Calculated properties

According to PBEsol, the (010) surface of orthorhombic Ag2TeS2Se [#36] (thickness t = 4.2 Å) has a computed band gap of 0.79 eV. At the LDA level, neutral magnesium on the iridium site in monoclinic IrMgO4 [#14] (24-atom host supercell, chemical potentials taken from the elemental phases) (remark: doubtful: it includes the strain energy of another functional's geometry) shows a defect formation energy of 0.35 eV. At the HSE06 level, the (110) surface of tetragonal Al3Sc2La [#123] (thickness t = 12.2 Å) shows a computed band gap of 0.00 eV. According to HSEsol, tetragonal RhMg2 [#139] has a DOS near E_F (about ±0.4 eV) of 0.250 states/eV per atom.